We ran r²SCAN + SOC on holes in CaRh2Ge2 (space group I4/mmm) (remark: The undoped crystal's own electrons and holes change the coefficient by 10 μV/K or more up to 10²¹ per cm³ at 300 K, up to 10²¹ at 600 K and up to 10²¹ at 900 K, and the second set's often at heavier doping and lower temperature too. Those values hang on the overlap, and on giving electrons and holes the same relaxation time. HSE06 gives these bands no gap) and found that its Seebeck coefficient at 300 K (doping 1e+18 per cm³) is 0 μV/K, its Seebeck coefficient at 300 K (doping 1e+19 per cm³) is 0 μV/K, its Seebeck coefficient at 300 K (doping 1e+20 per cm³) is 0 μV/K and its Seebeck coefficient at 300 K (doping 1e+21 per cm³) is 0 μV/K.
We ran r2SCAN on ordered GaAs0.75P0.25 (space group P-43m) and found that its mean static permittivity is 12.9, its mean polar phonon is 39 meV and its mean phonon is 25 meV.
When holes in Mo2Se2Te4W (space group P3m1) is calculated with r²SCAN + SOC (remark: The undoped crystal's own electrons and holes change the coefficient by 10 μV/K or more up to 10¹⁹ per cm³ at 600 K and up to 10²⁰ at 900 K, and the second set's often at heavier doping and lower temperature too. Those values, of which some even have their sign reversed, hang on the gap, and on giving electrons and holes the same relaxation time. r2SCAN usually makes a gap too narrow. HSE06 gives these bands a gap of 0.71 eV), the Seebeck coefficient at 300 K (doping 1e+18 per cm³) is 538 μV/K, the Seebeck coefficient at 300 K (doping 1e+19 per cm³) is 340 μV/K, the Seebeck coefficient at 300 K (doping 1e+20 per cm³) is 147 μV/K and the Seebeck coefficient at 300 K (doping 1e+21 per cm³) is 52 μV/K.
We ran r²SCAN + SOC on holes in Rb3PtH5 (space group P4/mbm) and found that its Seebeck coefficient at 900 K (doping 1e+18 per cm³) is 669 μV/K, its Seebeck coefficient at 900 K (doping 1e+19 per cm³) is 471 μV/K, its Seebeck coefficient at 900 K (doping 1e+20 per cm³) is 276 μV/K and its Seebeck coefficient at 900 K (doping 1e+21 per cm³) is 108 μV/K.